Simulation summary

r²SCAN on HSE06 geometries gives a chlorine interstitial defect complexed with substitutional selenium in diamond cubic silicon (charge 0, spin 1/2, about Cs symmetry, nucleus: Si with 4 Si at 2.35 to 2.37 Å, 5.82 Å from the atom with the most spin, mean of 2 alike) (remark: probably depends on the cell's size; sensitive to the k-mesh; the isotropic part lacks core polarization) an isotropic part of the ²⁹Si hyperfine tensor of -18.9 MHz and a b(²⁹Si) (A∥ = a + 2b) of -0.40 MHz.
r²SCAN+rVV10 predicts that lithium- and zirconium-codoped wurtzite GaN, with 8.33% and 16.7% of cation sites occupied, respectively (single-domain, fully relaxed Ga36Zr8Li4N48 supercell, one special quasi-random structure) (remark: this method missed its lab check) has a piezoelectric strain constant d33 of 10.3 pm/V, a piezoelectric strain constant d31 of -3.7 pm/V, a piezoelectric strain constant d15 of -4.2 pm/V and a thin-film piezoelectric coefficient d33,f along c, substrate-clamped of 7.14 pm/V.
HSE06 on r²SCAN geometries predicts that an O atom (bonded to 2 In and 3 Zn; 3.10 Å from the defect) at an O vacancy (charge 0; the missing O was bonded to 2 In and 2 Zn; nearest metals Zn at 1.5 Å, Zn at 1.6 Å, In at 2.3 Å, In at 2.6 Å and Zn at 2.9 Å) in amorphous In-Zn oxide (In:Zn = 1:2) (remark: such values missed their lab check; a learned potential made the glass; the sign means little, as η is near 1) has a ¹⁷O quadrupole coupling constant (C_Q) of -1.84 MHz.
rev-vdW-DF2 gives the reaction Rh(acac)3* → Rh(CH3C(O)CC(CH3)O)(acac)2* + H* on Al/Rh-terminated RhAl(110) (acac: acetylacetonate) (remark: this method puts whole depositions too far uphill; the surface itself rearranges; close to its periodic image, so may depend on the cell's size) a reaction energy E_rxn, non-interacting separate adsorbates of -1.89 eV.